1. tetragonal BaTiN₂ [P4/nmm]: GAM atomic volume 16.6 Å³ per atom
2. tetragonal RuPtAl₂ [P4/mmm]: AM05+SOC atomic volume 13.5 Å³ per atom
3. hexagonal NbSnS₂Se₂ [P6̄m2]: r2SCAN+D3(BJ) atomic volume 22.1 Å³ per atom
4. tetragonal Ca₂RuN₂ [I4/mmm]: MACE-MPA-0 (machine-learned potential) atomic volume 16.6 Å³ per atom